Within r2SCAN, In2AlAs2P (space group Cm) is found to have a density of 4.741 g/cm3, an average distance from each atom to its closest neighbor of 2.465 Å, a lattice constant a of 13.78 Å, a unit-cell edge length b of 4.167 Å, a cell length c of 5.894 Å and a conventional unit cell angle β of 115.2 °.

Within PBEsol, CaZn₂Si₂ (space group P6₃/mmc) is found to have a density of 3.856 g/cm3, an average distance from each atom to its closest neighbor of 2.544 Å, a lattice constant a of 4.148 Å, a cell length c of 13.12 Å and a ⟨dNN⟩ (Zn site, 4-fold coordination) of 2.459 Å.

Within r2SCAN, SrPb₂S₃ (space group P3̄m1) is found to have a density of 6.107 g/cm3, an average distance from each atom to its closest neighbor of 2.998 Å, a lattice constant a of 4.247 Å, a cell length c of 10.41 Å and a ⟨dNN⟩ (S site, 6-fold coordination) of 3.004 Å.

Within r2SCAN, Li₂ThGeSe₄ (space group P2/m) is found to have a density of 5.554 g/cm3, an average distance from each atom to its closest neighbor of 2.836 Å, a lattice constant a of 6.823 Å, a unit-cell edge length b of 4.156 Å, a cell length c of 7.098 Å and a conventional unit cell angle β of 109.5 °.

BeCdSn₂Sb₄ (space group I4̄) was studied in r2SCAN, where its density equals 5.591 g/cm3, its average distance from each atom to its closest neighbor equals 2.612 Å, its lattice constant a equals 6.292 Å, its cell length c equals 12.69 Å and its average distance from the Sb site to its first coordination shell equals 2.485 Å.

Within r2SCAN, HfGaSi (space group Imma) is found to have a density of 9.567 g/cm3, an average distance from each atom to its closest neighbor of 2.694 Å, a lattice constant a of 5.060 Å, a unit-cell edge length b of 5.238 Å, a cell length c of 7.237 Å and a ⟨dNN⟩ (Si site, 6-fold coordination) of 2.584 Å.

Within r2SCAN, SrAgIn₂Ge (space group I4mm) is found to have a density of 6.650 g/cm3, an average distance from each atom to its closest neighbor of 2.837 Å, a lattice constant a of 4.537 Å, a cell length c of 12.07 Å and a ⟨dNN⟩ (Ag site, 5-fold coordination) of 2.767 Å.

Y₃In₃Bi₂O₁₄ (space group C2) was studied in r2SCAN, where its density equals 7.061 g/cm3, its average distance from each atom to its closest neighbor equals 2.129 Å, its lattice constant a equals 10.50 Å, its unit-cell edge length b equals 7.443 Å, its cell length c equals 7.542 Å and its conventional unit cell angle β equals 90.93 °.

Within PBEsol, Ba₃CaFe₂S₉ (space group P3m1) (remark: not the ground state) is found to have a density of 4.367 g/cm3, an average distance from each atom to its closest neighbor of 2.477 Å, a lattice constant a of 6.670 Å, a cell length c of 8.412 Å and an average distance from the S site to its first coordination shell of 2.268 Å.

GaAl3PN2As (space group Pm) was studied in r2SCAN, where its density equals 3.846 g/cm3, its average distance from each atom to its closest neighbor equals 2.045 Å, its lattice constant a equals 5.706 Å, its unit-cell edge length b equals 3.527 Å, its cell length c equals 6.105 Å and its conventional unit cell angle β equals 90.29 °.

chalcopyrite BeSnAs₂ was studied in r2SCAN, where its density equals 5.172 g/cm3, its average distance from each atom to its closest neighbor equals 2.364 Å, its lattice constant a equals 5.615 Å, its cell length c equals 11.30 Å and its ⟨dNN⟩ (As site, 2-fold coordination) equals 2.280 Å.

ordered MoSi₀.₇₅Ge₀.₂₅ (space group C2/m) was studied in r2SCAN, where its density equals 7.570 g/cm3, its average distance from each atom to its closest neighbor equals 2.506 Å, its lattice constant a equals 11.83 Å, its unit-cell edge length b equals 6.601 Å, its cell length c equals 3.153 Å and its conventional unit cell angle β equals 105.4 °.

LuTi₂InC (space group P4/mmm) was studied in r2SCAN, where its density equals 7.716 g/cm3, its average distance from each atom to its closest neighbor equals 2.360 Å, its lattice constant a equals 4.297 Å, its cell length c equals 4.634 Å and its ⟨dNN⟩ (Lu site, 2-fold coordination) equals 2.317 Å.

BaSrCuAs₂ (space group Cmc2₁) was studied in PBEsol, where its density equals 5.393 g/cm3, its average distance from each atom to its closest neighbor equals 2.731 Å, its lattice constant a equals 4.330 Å, its unit-cell edge length b equals 16.53 Å, its cell length c equals 7.543 Å and its ⟨dNN⟩ (Cu site, 4-fold coordination) equals 2.556 Å.

Within r2SCAN+rVV10, NbMo₃Se₂Te₆ (space group P3m1) is found to have a density of 7.277 g/cm3, an average distance from each atom to its closest neighbor of 2.679 Å, a lattice constant a of 3.522 Å, a cell length c of 27.70 Å and a ⟨dNN⟩ (Nb site, 6-fold coordination) of 2.696 Å.

Ni₃PdCd₈ (space group Pm3̄m) was studied in r2SCAN, where its density equals 8.312 g/cm3, its average distance from each atom to its closest neighbor equals 2.664 Å, its lattice constant a equals 6.181 Å and its ⟨dNN⟩ (Cd site, 10-fold coordination) equals 2.925 Å.

CoSiN2 (space group P63/mmc) was studied in r2SCAN, where its density equals 5.034 g/cm3, its average distance from each atom to its closest neighbor equals 1.784 Å, its lattice constant a equals 2.821 Å, its cell length c equals 11.01 Å and its ⟨dNN⟩ (Si site, 2-fold coordination) equals 1.739 Å.

Within r2SCAN, Na2ZnSnSeTe3 (space group Cm) is found to have a density of 4.230 g/cm3, an average distance from each atom to its closest neighbor of 2.660 Å, a lattice constant a of 8.523 Å, a unit-cell edge length b of 8.747 Å, a cell length c of 8.347 Å and a conventional unit cell angle β of 119.2 °.

Within r2SCAN, Ta₄ZnC₂S (space group P6̄m2) is found to have a density of 12.64 g/cm3, an average distance from each atom to its closest neighbor of 2.307 Å, a lattice constant a of 3.197 Å, a cell length c of 12.54 Å and a ⟨dNN⟩ (Ta site, 3-fold coordination) of 2.182 Å.

Within PBEsol, Mg₃Y₂Lu (space group P4/mmm) is found to have a density of 4.531 g/cm3, an average distance from each atom to its closest neighbor of 3.223 Å, a lattice constant a of 3.728 Å, a cell length c of 11.22 Å and a ⟨dNN⟩ (Lu site, 8-fold coordination) of 3.197 Å.

SrRuIrSe₆ (space group P312) was studied in PBEsol, where its density equals 6.984 g/cm3, its average distance from each atom to its closest neighbor equals 2.536 Å, its lattice constant a equals 6.858 Å, its cell length c equals 4.989 Å and its ⟨dNN⟩ (Se site, 2-fold coordination) equals 2.488 Å.

Within r2SCAN, Li₂BaSbP (space group I4mm) is found to have a density of 4.289 g/cm3, an average distance from each atom to its closest neighbor of 2.799 Å, a lattice constant a of 4.632 Å, a cell length c of 10.97 Å and a ⟨dNN⟩ (Sb site, 5-fold coordination) of 2.753 Å.

As measured, Pd (Fm-3m) has a density of 12.02 g/cm³ (wrought metal). palladium (space group R3̄m) was studied in r2SCAN, where its density equals 11.81 g/cm3, its average distance from each atom to its closest neighbor equals 2.749 Å, its lattice constant a equals 2.749 Å, its cell length c equals 20.56 Å and its shortest Pd–X distance (X any atom) equals 2.749 Å.

BaZn2GeAl (space group I4mm) was studied in PBEsol, where its density equals 5.744 g/cm3, its average distance from each atom to its closest neighbor equals 2.765 Å, its lattice constant a equals 4.443 Å, its cell length c equals 10.77 Å and its ⟨dNN⟩ (Al site, 5-fold coordination) equals 2.608 Å.